First-principles data

formula & symmetry & system & theory & DOS near E$_{F}$ (about ±0.4 eV) [states/eV per atom] \\
\hline
InZrSb$_{2}$ & #38 & neutral Zr on the Sb site (5-fold site), calculated in a cell of 24 atoms & BLYP & 0.483 \\